Calculated properties

1. polar orthorhombic hafnium dioxide (Pca21), (F_O + F_O) complex, charge -1, spin 1/2, on the O site with 3 Hf at a mean 2.10 Å and the O site with 4 Hf at a mean 2.18 Å, about C1 symmetry, nucleus: F with 3 Hf at 2.19 to 2.35 Å, 1 F at 2.24 Å and 3 O at 2.40 to 2.47 Å, part of the defect, 5.13 Å from the atom with the most spin: DFT-HSE06 (remark: this charge is never the stable one; the electron may be partly the host's own; in a test radical the isotropic part was over 25% off the all-electron value) ¹⁹F principal hyperfine coupling constant (smallest in magnitude) -0.12 MHz, ¹⁹F principal hyperfine coupling constant (intermediate in magnitude) 0.52 MHz, principal value of A(¹⁹F) with the largest magnitude -2.04 MHz, A_FC^core(¹⁹F) 0.06 MHz
2. α-cristobalite SiO2(101) with 4.9 single silanols per nm², C atom (in C4H12N2Si; bonded to 3 H and N; one of 4 alike) of the adsorbed product of the step O-SiH(NMe2)2* + H → O-Si(NMe2)2* + H2 (earlier: SiH(NMe2)3 binds at O-H and loses NMe2 as HNMe2), coverage 0.61 per nm²: PBEsol ΔSCF on r2SCAN+rVV10 geometries (remark: not checked against measurements; the product may have lower forms) ΔE_B(C 1s) relative to gas-phase 3DMAS (C bound to 3 H and N) -0.06 eV